At the r2SCAN level, Zr<sub>3</sub>PdPt<sub>2</sub>In<sub>2</sub>Al (Amm2, orthorhombic) shows a Drude plasma frequency of 2.89 eV, a root-mean-square Fermi velocity of 4.89 ×10⁵ m/s, a ρ<sub>0</sub> × λ of 29.2 ×10⁻¹⁶ Ω m², a ħω_p,min of 0.84 eV, a largest principal plasma frequency of 4.84 eV and a ρ<sub>0λ</sub> along the best axis of 10.4 ×10⁻¹⁶ Ω m². According to r2SCAN, Na<sub>3</sub>Fe<sub>5</sub>O<sub>9</sub> (C2/c, monoclinic) has a Θ<sub>CW</sub> of -1430 K.